DFT results

compound & symmetry & case & method & remark & result \\
\hline
B3PSb2 & P3m1, no. 156 & - & GW (G0W0@PBE) & - & computed lowest direct band-gap energy E_dir 1.450 eV \\
GaAl2Sb3 & Imm2 & +2.25% uniaxial strain along [010] & PBEsol & doubtful & effective mass of electrons 0.16 m_e \\
ordered AlP0.5As0.5 & Ima2, no. 46 & - & PBEsol & - & D_calc 3.065 g/cm3; mean nearest-neighbour distance 2.395 angstrom; unit-cell parameter a 7.883 angstrom; length of lattice vector b 7.884 angstrom; lattice parameter c 11.15 angstrom \\
ordered HgBr0.5I0.5 & I4mm, no. 107 & on the lattice of Hg2ClI & rev-vdW-DF2 & - & computed electronic band gap 1.15 eV \\
In2GaAlSb4 & R3m, no. 160 & - & PBEsol & - & average volume per atom 31.8 A^3/atom \\
BiVN2F2 & Cmmm, no. 65 & - & PBE & - & average DOS within approximately ±0.2 eV of the Fermi level 0.339 states/eV per atom; near-EF spin polarization 14.96 %; highest spin magnetic moment among all atomic sites 1.093 μB \\
Na2HPO4 & P21 & - & PBEsol & - & computed lowest direct band-gap energy E_dir 4.979 eV \\
In6P5As & C222 & +1.2% biaxial strain in the (001) plane & HSE06@PBE & - & computed lowest direct band-gap energy E_dir 0.904 eV \\
Na3Ni2F7 & I4/mmm, no. 139 & - & r²SCAN & - & highest spin magnetic moment among all atomic sites 1.720 μB \\
ordered Sn0.5Ge0.5O & P4/nmm, no. 129 & +3% uniaxial strain along [110], other dimensions held & rev-vdW-DF2 & without LO-TO splitting & highest Γ-point phonon frequency 508 cm⁻¹ \\
Mg4GeSiO8 & P3m1 & - & rev-vdW-DF2 & - & effective mass of electrons 0.40 m_e \\
Hf3Pt & P6_3/mmc, no. 194 & at 5 GPa & LDA (VWN) & - & average DOS within approximately ±0.2 eV of the Fermi level 0.992 states/eV per atom \\